Calculated properties

B2GP-PLYP-D3(BJ)//ωB97X-D3(BJ) gives the gas-phase ion-pair formation e⁻ + PMe2(tBu) → PMe2⁻ + tBu⁺ + e⁻ (remark: not checked against measurements) a thermochemical threshold energy at 0 K of 8.94 eV. hybrid DFT (HSE06) gives Ni in an interstitial position in sapphire (alumina) (charge -1, spin 1/2, about C1 symmetry, nucleus: Al with 6 O at 1.91 to 2.01 Å and 1 Ni at 2.22 Å, 2.22 Å from the atom with the most spin) (remark: this charge is never the stable one; the isotropic part lacks core polarization) an isotropic ²⁷Al hyperfine coupling a of 161 MHz and an axial ²⁷Al hyperfine coupling b (A∥ = a + 2b) of 6.87 MHz. transition-state theory on r2SCAN+rVV10 gives the reaction CH3* + H* → CH4(g) (recombinative desorption) at two top atoms that face each other across a trough (Ga-CH3 and P-H) on otherwise clean GaP(110) (in-plane supercell area of 1.25 nm²) (remark: this method missed its lab check on barriers) a log10 of the rate constant of crossing the barrier in s⁻¹ (400 °C) of 3.1, a log10 of the rate constant of crossing the barrier in s⁻¹ (550 °C) of 4.7 and a log10 of the rate constant of crossing the barrier in s⁻¹ (700 °C) of 5.8. DD-RSH-CAM gives a Br substitutional on O in alpha-molybdenum trioxide in Pnma, no. 62 (Wyckoff position 4c, coordinated by 1 Mo at an average distance of 1.67 Å) (remark: a lower state may be missing; the carriers may be the host's own; a charge may not be stable; a further charge may be stable; this method missed its lab check) a lowest stable charge of 0.00 e. ωB97M-V//ωB97X-D3(BJ) gives the gas-phase dissociative ionization e⁻ + BCl(NMe2)2 → BCl(NMe2) + NMe2⁺ (rearranged) + 2 e⁻ (remark: not checked against measurements) a thermochemical threshold energy at 0 K of 10.59 eV. DFT (r2SCAN) gives a near-interface hydrogen interstitial in SiO₂/4H-SiC(11-20) (within amorphous SiO₂, 0.1 Å off interface 1, attached to 1 C in charge state q = +1, to 2 Si in charge state q = -1) (remark: one site in one model; shallow levels aren't counted; its depth differs with its charge) a stable charge with the Fermi level at the VBM of 4H-SiC of 1 e and a stable charge with the Fermi level at the CBM of 4H-SiC of -1 e. r2SCAN ΔSCF on r2SCAN+rVV10 geometries gives a Cl atom (bonded to Hf, and to Hf of the surface; one of 2 alike) of intact adsorbed HfCl4 on clean (001) face of HfO₂ in the monoclinic phase (θ = 0.95 nm⁻²) (remark: its lab check passed, but had no case like this; the surface is metastable, as it has a lower form; partly dissociated, with a bond stretched by over 18%; a bond of the surface opens) a core-level Cl 2p3/2 binding energy (from the vacuum level of the adsorbate-free surface, calibrated to one measured line) of 204.19 eV. DFT (r2SCAN) gives Os on Pt's site at the top of the slip by 1/6[11-2] on (111) in platinum in Fm-3m, no. 225 (remark: not checked against measurements) a segregation energy (on the site nearest the fault plane, negative if bound) of 0.029 eV, a segregation energy (on the lowest site near the fault, negative if bound) of -0.035 eV and a change in the fault energy per 1% of sites (estimated for a dilute random solution) of -1.1 mJ/m². HSE06 ΔSCF on r2SCAN+rVV10 geometries predicts that a surface Si atom (bonded to 3 N, and to O of the adsorbate; 0.4 Å above the adsorbate-free surface's top heavy atom; one of 2 alike) beside intact adsorbed O3 on clean β-Si₃N₄(10-10) slab (θ = 0.76 nm⁻²) (remark: its lab check passed, but had no case like this; a bond of the surface opens) has a core-level Si 2p3/2 binding energy (from the vacuum level of the adsorbate-free surface, calibrated to one measured line) of 107.81 eV and a core-level Si 2p3/2 binding-energy shift (relative to the substrate's own line) of 0.37 eV. DFT (LDA) gives a bilayer of WSiGeN4 (N-Ge-N-W-N-Si-N from the bottom) on WSi2N4 in AbBcBbA CaAbAaC stacking (sites lettered from the bottom, anions in capitals, strained to a common lattice) (remark: not checked against measurements) an energy relative to AbBcBbA BcCaCcB stacking of 5.63 meV per unit cell, an interlayer spacing between the facing atomic planes of 2.955 Å, an electrostatic potential step (vacuum above minus below) of 442.3 mV, an interlayer shear mode of rigid layers of 13.2 cm-1 and an interlayer breathing mode of rigid layers of 22.9 cm-1. B2GP-PLYP-D3(BJ)//ωB97X-D3(BJ) gives the gas-phase dissociative electron attachment e⁻ + LaH(OiPr)2 → La(OiPr)2 + H⁻ (remark: not checked against measurements) a thermochemical threshold energy at 0 K of 2.13 eV. DFT-PBEsol predicts that adsorbed atomic P on the (111) surface of Cu in Fm-3m (unreconstructed, with the A step (close-packed, with a square microfacet), on the vicinal (557) surface with terraces 12.4 Å wide, one P per 7.6 Å of step, with P at the step, in an hcp hollow, bonded to 1 Cu of the terrace and 2 Cu of the step's edge) (remark: not checked against measurements; on a coarse k-mesh; may be a saddle) has an energy above its best site at the step of 0.87 eV.